First-principles data

Calculations on SrSnH6 in R-3m with r2SCAN yield a cell volume per atom of 11.7 Å³ per atom.

With r2SCAN, we obtain for ScCuZn$_2$ in Fm-3m, no. 225 a cell volume per atom of 14.9 Å³ per atom.

With r2SCAN+rVV10, we obtain for Hf$_2$GeTeSe in R3m, no. 160 a cell volume per atom of 24.2 Å³ per atom.

Calculations on LiTiOF$_3$ in P1, no. 1 with r2SCAN+D4 yield a cell volume per atom of 10.8 Å³ per atom.

Calculations on CaHg$_2$ in P6/mmm, no. 191 with r2SCAN+rVV10 yield a cell volume per atom of 24.5 Å³ per atom.

With r2SCAN, we obtain for Ba2BiTaO6 in C2/m a cell volume per atom of 15.8 Å³ per atom.

With r2SCAN+rVV10, we obtain for Zn$_2$PCl in I-42d, no. 122 a cell volume per atom of 21.5 Å³ per atom.

With r2SCAN, we obtain for Co$_2$NiBe$_5$ in I4/mmm, no. 139 a cell volume per atom of 8.4 Å³ per atom.

With r2SCAN, we obtain for PbCeV2O8 in I-4m2 a cell volume per atom of 14.6 Å³ per atom.

Calculations on Be$_5$B in P6$_3$/mmc, no. 194 with r2SCAN yield a cell volume per atom of 7.6 Å³ per atom.

Calculations on BaRh$_2$P$_2$ in I4/mmm, no. 139 with r2SCAN yield a cell volume per atom of 19.8 Å³ per atom.

With r2SCAN+rVV10, we obtain for NaZnScTe3 in Cmcm a cell volume per atom of 28.0 Å³ per atom.